First-principles data

clean β-Si3N4(0001) surface, S atom (in C2H5S; bonded to C, and to N and Si of the surface) of reacted EtSH (split into C2H5S (on N and Si) and H (on Si)), coverage 0.67 per nm² by HSE06 ΔSCF on r2SCAN+rVV10 geometries (remark: not checked against measurements; the surface is metastable, as it has a lower form; other products may be lower) → S 2p3/2 binding energy shift vs. S bound to H and C in gaseous EtSH 1.44 eV
an extra Mo atom in amorphous Nb2O5, charge +4, Fermi level at mid-gap, mean over cells' lowest sites by PBEsol on r2SCAN geometries (remark: not checked against measurements; a learned potential made the glass; charge or spin leaves the guest in some cells) → solution energy relative to bulk Mo -3.09 eV, solution energy referenced to the isolated Mo atom -10.21 eV
gas-phase reaction Co(CO)2(NO)(NMe3) → Co(CO)(NO)(NMe3) + CO by ωB97M(2)//PBE0-D3(BJ) (remark: this method missed its lab check; the functionals disagree widely) → ΔH_diss(298 K) of the bond 187.7 kJ mol⁻¹
silicon, substitutional W (WSi) by DD-RSH-CAM (remark: spin-orbit coupling matters here, and is left out; less sure for a partly filled d or f shell; a charge may not be stable) → acceptor ionization energy (0/-1) 1.07 eV, (0/-1) level's depth below the conduction band minimum 0.02 eV
GaAs:Sn (F-43m, N_Sn = 8.1×10²⁰ cm⁻³, 3.7% of Ga sites), periodic array of neutral dopants, at the undoped r2SCAN lattice, no spin-orbit coupling by TASK on r2SCAN geometries (remark: the same calculation in HSE06 missed its lab check) → calculated carrier-induced bandgap shift at matched electron density (undoped host, uniform neutralising background) -0.015 eV
rock salt Ga0.75Sc0.25N with In on 2.08% of the cation sites, stress-free, one quasi-random Ga35Sc12InN48 cell by HSE06 on r2SCAN+rVV10 geometries (remark: the same calculation in r2SCAN+rVV10 missed its lab check) → energy referenced to the wurtzite polymorph 534.1 meV per formula unit
tetragonal lanthanum disilicide (I4_1/amd), La_Si antisite paired with an Si interstitial, lowest such form found by r2SCAN + dilute-defect thermodynamics (remark: not checked against measurements) → effective formation energy at 300 °C in the stoichiometric crystal 7.15 eV, apparent activation energy of defect formation at 300 °C for a 0.2 at.% La excess 5.64 eV, apparent activation energy of defect formation at 300 °C for a 0.2 at.% Si excess 7.91 eV
hydroxylated (-111) surface of monoclinic HfO2 with 2.3 terminal OH/nm² and 2.3 bridging OH/nm², band of the bend of OH bonded to Hf (one mode per cell) at the reacting site before the step OH* + aniline → NHPh* + H2O, 1.3 nm² cell by r2SCAN+rVV10 (remark: not checked against measurements) → IIR per cell (E ⊥ surface) 26 km/mol
C54 titanium disilicide, with a the shortest axis and c the longest by RPBE (remark: not checked against measurements) → specific Sharvin conductance, (001) plane 0.527 ×10¹⁵ S/m², specific Sharvin conductance, (100) plane 0.661 ×10¹⁵ S/m², specific Sharvin conductance, (010) plane 0.582 ×10¹⁵ S/m², specific Sharvin conductance, (110) plane 0.645 ×10¹⁵ S/m², specific Sharvin conductance, (101) plane 0.634 ×10¹⁵ S/m², specific Sharvin conductance, (011) plane 0.601 ×10¹⁵ S/m²
O site occupied by C in a stack of amorphous Al2O3 between two Mo(110) contacts with an extra 6.2 O per nm², 0.9 Å from the electrode's outer plane at interface 1, at a site bonded to 1 Al + 3 Mo, 8.9×10¹³ per cm² by HSE06 (remark: one site in one model; the defect moves or rebonds away from this site; includes another atom's leaving its site; includes a wider rearrangement of the stack; not checked against measurements) → E^f(EF = EF,electrode) with atomic chemical potentials μ from graphite and molecular O2 2.94 eV
pair of (001) TiN electrodes separated by amorphous HfO2 and amorphous SiO2 (stack enriched in O by 1.7 atoms/nm²), O atom (bonded to 2 Si at 1.63 to 1.65 Å with an angle of 125°; 3.9 Å into the amorphous SiO2 from the electrode's outer plane) in a stack by r²SCAN (remark: one small model of the interface) → ground-state net Bader charge on the oxygen atom -1.67 e, electron gain Δn at the core-hole site (bands within ~1 eV of EF) 0.00
benzene adsorbed on bare RuO2(110), coverage 0.85 per nm², intact by r2SCAN+rVV10 (remark: this method missed its lab check; the slab's magnetism is unchecked; the slab's magnetism is probably much exaggerated) → ΔE_ads (negative means binding) -1.39 eV